bare Ru(0001), bis(cyclopentadienyl)cobalt adsorbed on a full inhibitor layer of (dimethylamino)trimethylsilane (bound by SiMe3(NMe2) → SiC5H14N* + ½ H2; 1.9 per nm²), 1.57 nm² cell | rev-vdW-DF2//r2SCAN+rVV10 (remark: not checked against measurements) | energy change on adsorption of the intact molecule (negative if bound) -0.57 eV
disordered RuO2 layer on Ru(0001), with 3.8 OH per nm² (a model of ruthenium's native oxide), reaction O-[C4H12NSi]* + Ru(EtCp)2 → O-Ru(EtCp)* + [C4H12NSi]EtCp (Ru(EtCp)2 = bis(ethylcyclopentadienyl)ruthenium) at a full inhibitor layer of bis(dimethylamino)dimethylsilane (bound by SiMe2(NMe2)2 + H* → SiC4H12N* + C2H7N; 1.9 per nm²), A = 1.57 nm², P = 10 Pa | transition-state theory on r2SCAN+rVV10 (remark: not checked against measurements; from a constrained structure, not a true saddle; one patch of a glass that a learned potential made; with estimated vibrations) | log10 of the prefactor of the reaction from the adsorbed state in s⁻¹ at 250 °C 13.5 | base-10 logarithm of the unimolecular rate constant from the adsorbed state in s⁻¹ at 250 °C -36.8
clean (111) facet of Cu, reaction Ru(EtCp)2 → Ru(EtCp)* + EtCp* (Ru(EtCp)2 = bis(ethylcyclopentadienyl)ruthenium) at a full inhibitor layer of 1,2-ethanedithiol (bound by ethanedithiol → C2H5S2* + ½ H2; 6.1 per nm²), less one molecule per cell,, A = 1.48 nm², P = 10 Pa | transition-state theory on optB88-vdW//r2SCAN+rVV10 (remark: not checked against measurements; a surface atom is drawn up, over an unknown barrier; from a constrained structure, not a true saddle; the final products' energy is unknown; the reference layer relaxed to a lower form; with estimated vibrations) | log10 of the net rate per site in s⁻¹ at 150 °C, ignoring competing reactions -27.3 | log10 of the net rate per site in s⁻¹ at 250 °C, ignoring competing reactions -22.2 | log10 of the net rate per site in s⁻¹ at 350 °C, ignoring competing reactions -18.7
bare Co(0001), trimethoxy(propyl)silane adsorbed, 1.47 nm² cell | r2SCAN+rVV10 | d_min(O_molecule–Co_surface) 2.17 angstrom | net charge of the adsorbed molecule by Bader charge analysis -0.06 e
clean (100)-oriented TiN surface, reaction MoCl5 → MoCl4* + Cl* at a full inhibitor layer of benzoic acid (bound by PhCOOH → C7H5O2* + ½ H2; 5.6 per nm²), less one molecule per cell,, simulation cell cross-section 1.78 nm² | r2SCAN+rVV10 | Bader net atomic charge of the reacting Ti at the saddle point 1.98 e | Bader net atomic charge of the reacting Mo at the saddle point 1.64 e | Bader net atomic charge of the reacting Cl at the saddle point -0.65 e
aminated monoclinic HfO2(001), with 3.8 bridging NH2 and 3.8 bridging OH per nm², reaction O-H* + MoCl5 → O-MoCl4* + HCl, 1.06 nm² cell | r2SCAN+rVV10 (remark: the slab has a lower form) | bond distance of the new Mo-O bond in the final state 1.90 angstrom
amorphous SiO2 with 4.1×10¹⁴ OH/cm², reaction [C2H3O2]* + CoCp(CO)2 → [C2H3O2]Co(C5H5)(CO)* + CO (CoCp(CO)2 = dicarbonyl(cyclopentadienyl)cobalt) at a full inhibitor layer of acetic acid (bound by AcOH + OH* → C2H3O2* + H2O; 3.4 per nm²), less one molecule per cell,, A = 1.45 nm², P = 10 Pa | transition-state theory on rev-vdW-DF2//r2SCAN+rVV10 (remark: not checked against measurements; a structure isn't fully relaxed; one patch of a glass that a learned potential made; the slab has a lower form; with estimated vibrations) | Arrhenius activation energy for desorption of the gaseous product at 250 °C 0.20 eV | log10 k_des (k_des in s⁻¹) for the gaseous product at 250 °C 12.9
W(110), with half a layer of O in threefold hollows (2×1), reaction MoCl5 → MoCl4* + Cl*, 1.13 nm² cell | optB88-vdW//r2SCAN+rVV10 (remark: not checked against measurements) | ΔE, separated reactants → adsorbed products -3.28 eV
OH-covered wurtzite CoO(0001) (5.7 bridging OH/nm²) as a model for the native oxide on Co, reaction Ru(tmm)(CO)3 → Ru(tmm)(CO)2* + CO (Ru(tmm)(CO)3 = tricarbonyl(trimethylenemethane)ruthenium) at a full inhibitor layer of ethanol (bound by EtOH + OH* → C2H5O* + H2O; 5.7 per nm²), A = 1.40 nm², P = 10 Pa | transition-state theory on HSE06-D3(BJ)//r2SCAN+rVV10 (remark: not checked against measurements; from a constrained structure, not a true saddle; the final products' energy is unknown; the inhibitors move aside, over an unknown barrier; with estimated vibrations) | log10 of the net rate per site in s⁻¹ at 150 °C, ignoring competing reactions -62.1 | log10 of the net rate per site in s⁻¹ at 250 °C, ignoring competing reactions -50.4 | log10 of the net rate per site in s⁻¹ at 350 °C, ignoring competing reactions -42.4
amorphous Si3N4 with F and NH surface densities of 4.3 and 4.3 nm⁻², respectively, reaction N-H* + RuCp2 → N-Ru(C5H5)* + CpH (RuCp2 = bis(cyclopentadienyl)ruthenium), simulation cell cross-section 1.16 nm² | r2SCAN+rVV10 (remark: this method missed its lab check on barriers; a higher saddle may lie on the way; its edge-sharing tetrahedra may be unusually reactive; one patch of a glass that a learned potential made; the slab has a lower form) | energy barrier with respect to the adsorbed state 2.50 eV | energy of the transition state with respect to the separated reactants 1.83 eV
amorphous Al2O3 with 7.2×10¹⁴ OH/cm², reaction [C2H3O2]* + MoO2(acac)2 → acac* + [C2H3O2]MoO2(acac)* (MoO2(acac)2 = bis(acetylacetonato)dioxomolybdenum) at a full inhibitor layer of acetic acid (bound by AcOH + OH* → C2H3O2* + H2O; 5.4 per nm²), less one molecule per cell,, A = 1.11 nm², P = 10 Pa | transition-state theory on optB88-vdW//r2SCAN+rVV10 (remark: not checked against measurements; from a constrained structure, not a true saddle; one patch of a glass that a learned potential made; the product can fall back, so it assumes a further step that takes 1 s; the reference layer relaxed to a lower form; the slab has a lower form; with estimated vibrations) | log10 of the net rate per site in s⁻¹ at 150 °C, ignoring competing reactions -22.2 | log10 of the net rate per site in s⁻¹ at 250 °C, ignoring competing reactions -20.1 | log10 of the net rate per site in s⁻¹ at 350 °C, ignoring competing reactions -19.7
native oxide of tungsten, modeled as amorphous WO3 with 4.1 OH per nm², H2O adsorbed on a full inhibitor layer of butylphosphonic acid (bound by BuPO3H2 + OH* → PC4H10O3* + H2O; 1.4 per nm²), simulation cell cross-section 1.46 nm² | r2SCAN+rVV10 (remark: this method missed its lab check on layers' densities and losses; one patch of a glass that a learned potential made) | energy change on adsorption of the intact molecule (negative if bound) -0.65 eV
hydroxyl-covered wurtzite ZnO(0001) (bridging OH coverage 5.6 nm⁻²), reaction Ru(tmm)(CO)3 → RuC7H6O3* (in which the surface's O-H bond parts; Ru(tmm)(CO)3 = tricarbonyl(trimethylenemethane)ruthenium) at a full inhibitor layer of (dimethylamino)trimethylsilane (bound by SiMe3(NMe2) + H* → SiC3H9* + C2H7N; 2.8 per nm²), less one molecule per cell,, A = 1.44 nm², P = 10 Pa | transition-state theory on optB88-vdW//r2SCAN+rVV10 (remark: not checked against measurements; the polar slab has an unscreened field; with estimated vibrations) | Arrhenius parameter E_a for the rate constant from the adsorbed state at 250 °C 0.73 eV | base-10 logarithm of the unimolecular rate constant from the adsorbed state in s⁻¹ at 250 °C 4.9 | log10 of the forward turnover frequency in s⁻¹ at 250 °C, neglecting the reverse reaction 0.0
clean (110) facet of Mo, reaction C9H13O3Si* + H2 → SiPh(OMe)3 + H* at a full inhibitor layer of trimethoxy(phenyl)silane (bound by SiPh(OMe)3 → SiC9H13O3* + ½ H2; 1.3 per nm²), simulation cell cross-section 1.54 nm² | r2SCAN+rVV10 (remark: this method missed its lab check on layers' densities and losses) | ΔE, separated reactants → adsorbed products -0.96 eV | ΔE, separated reactants → separated products 3.21 eV | gaseous product desorption energy 4.17 eV
amorphous MoO3, OH coverage 4.1 nm⁻² (native MoOx model), reaction Ru(EtCp)2 → C14H17Ru* + H* (by C-H scission; Ru(EtCp)2 = bis(ethylcyclopentadienyl)ruthenium) at a full inhibitor layer of (dimethylamino)trimethylsilane (bound by SiMe3(NMe2) + H* → SiC3H9* + C2H7N; 2.7 per nm²), less one molecule per cell,, simulation cell cross-section 1.46 nm² | r2SCAN+rVV10 (remark: not checked against measurements; a lower path may exist; a surface atom is drawn up, over an unknown barrier; from a constrained structure, not a true saddle; one patch of a glass that a learned potential made) | energy of the transition state with respect to the separated reactants 0.04 eV | energy barrier with respect to the adsorbed state 1.16 eV | shift of the transition-state energy by the inhibitor, inhibited less uninhibited surface, each at its best site -0.02 eV
Cu2O(100) with 5.6 bridging OH per nm² (a model of copper's native oxide), carrying the product of CoCp(CO)2 → C7H4CoO2* + H* (by C-H scission), H2 adsorbed, simulation cell cross-section 1.43 nm² | transition-state theory on r2SCAN+rVV10 (remark: not checked against measurements; the precursor's own reaction is doubtful) | base-10 logarithm of the rate constant for desorption of the intact molecule in s⁻¹ at 350 °C 13.1 | base-10 logarithm of the rate constant for desorption of the intact molecule in s⁻¹ at 450 °C 13.1